Calculated properties

| crystal | space group | functional | Zr 4d partial density of states at the Fermi level per eV per Zr atom | Ti 3d partial density of states at the Fermi level per eV per Ti atom | Sn 5s partial density of states at the Fermi level per eV per Sn atom | Sn 5p partial density of states at the Fermi level per eV per Sn atom |
|---|---|---|---|---|---|---|
| Zr5Ti5Sn6 | Amm2 | DFT-r2SCAN | 0.63 | 1.09 | 0.004 | 0.066 |